DFT results

ordered K0.5Li0.5F [P4/nmm] was studied in DFT (r2SCAN), where its K 3p PDOS per atom integrated over occupied states equals 6.0, its centre of gravity of the occupied K 3p states with respect to the top of the valence band equals -9.83 eV, its F 2p PDOS per atom integrated over occupied states equals 5.8 and its centre of gravity of the occupied F 2p states with respect to the top of the valence band equals -0.91 eV. Within r²SCAN+rVV10, Cs3AuTe2 [R-3c] is found to have a Cs 5p PDOS per atom integrated over occupied states of 6.0, a centre of gravity of the occupied Cs 5p states with respect to the top of the valence band of -8.61 eV, an Au 5d PDOS per atom integrated over occupied states of 9.8, a centre of gravity of the occupied Au 5d states with respect to the top of the valence band of -3.08 eV, a Te 5s PDOS per atom integrated over occupied states of 1.8 and a centre of gravity of the occupied Te 5s states with respect to the top of the valence band of -9.85 eV. Rb2TiSi6O15 [Cc] was studied in DFT (r2SCAN), where its O 2p PDOS per atom integrated over occupied states equals 5.2 and its centre of gravity of the occupied O 2p states with respect to the top of the valence band equals -2.74 eV. Within DFT (r2SCAN), Ta5GaAlSn [Fmmm] is found to have a Ta 5d PDOS per atom integrated over occupied states of 4.1, a barycentre of the filled part of the Ta 5d band referenced to the Fermi energy of -2.17 eV, a Ga 4s PDOS per atom integrated over occupied states of 1.1, a barycentre of the filled part of the Ga 4s band referenced to the Fermi energy of -7.35 eV, a Ga 4p PDOS per atom integrated over occupied states of 2.5 and a barycentre of the filled part of the Ga 4p band referenced to the Fermi energy of -3.09 eV.